Computed values

Formula & Space group & System & Method & Remark & Bulk modulus [GPa] \\
\hline
PdCo$_{4}$ & #71 & - & EAM (force field) & - & 175 \\
Cu$_{4}$AgCo & #38 & superlattice with 1/1 periodicity & MACE-MPA-0 (machine-learned potential) & - & 125 \\
Nb5RuSi2 & P-4m2 & - & GGA-PBEsol & - & 214 \\
AlFe$_{3}$Ge$_{2}$ & #123 & - & PET-OMat-S (machine-learned potential) & - & 177 \\
fluorite-type PtAl2 & Fm-3m & - & MACE-MPA-0 (machine-learned potential) & - & 117 \\
MoSi2-type AlCr$_{2}$ & - & - & GGA-PBEsol & - & 200 \\
GaAl$_{2}$WTiHf & #10 & superlattice with 2/2 periodicity & GGA-PBEsol & - & 150 \\
RhRuHf$_{2}$ & #123 & superlattice with 1/1 periodicity & PET-OMat-S (machine-learned potential) & - & 183 \\
ScCoC2 & Amm2 & - & r²SCAN & - & 194 \\
Fe$_{2}$W$_{2}$ScLa & #53 & superlattice with 2/2 periodicity & SevenNet-0 (machine-learned potential) & doubtful: it relaxed to a cell whose proportions differ from the given one's by over 8% & 117 \\
BiPt$_{2}$CaSb & #11 & - & PET-MAD-S 1.6 (machine-learned potential) & - & 82 \\
ordered Rb$_{0.5}$K$_{0.5}$CuC$_{2}$ & #115 & superlattice with 1/1 periodicity & GGA-PBEsol & doubtful: it relaxed to a cell whose proportions differ from the given one's by over 8% & 37 \\
CuNiNa$_{2}$As$_{2}$ & #187 & - & SevenNet-l3i5 (machine-learned potential) & - & 45 \\
BiSeI & #186 & - & optPBE-vdW & - & 18 \\
AlRbAs & #12 & - & PET-OMat-S+D3(BJ) (machine-learned potential) & - & 31 \\
MgNb2C & R-3m & - & PET-MAD-S 1.6 (machine-learned potential) & - & 149 \\